compound	symmetry	functional	volume per atom [Å^3/atom]
In4P3Cl3	Cm	DFT-PBE	27.0